First-principles data

* reduced-density amorphous InGaZnO$_{4}$ (ρ = 5.53 g cm⁻³), H atom (of a hydroxyl; nearest O at 0.995 and 1.77 Å; its O has Zn at 1.94 Å (which has 4 O), Zn at 2.12 Å (4 O), In at 2.32 Å (5 O)) at interstitial H (charge -1; as a hydroxyl; nearest metals Zn at 2.3 Å, Zn at 2.4 Å, Ga at 3.0 Å, In at 3.0 Å and Zn at 3.0 Å): LAK on r2SCAN geometries (remark: such values missed their lab check, which had only other elements; a learned potential made the glass; metals trap two of the electrons, and in HSE06 such forms are almost never as stable as charge +1; includes a lasting rearrangement of the glass) ²H quadrupole coupling constant C_Q 0.210 MHz, quadrupole asymmetry parameter η 0.08